fibrous red phosphorus (P), conduction electrons; HSE06 with spin–orbit coupling; (PF/τ)_max (300 K) 14 ×10¹⁰ W/(m K² s); (PF/τ)_max (600 K) 20 ×10¹⁰ W/(m K² s); (PF/τ)_max (900 K) 22 ×10¹⁰ W/(m K² s)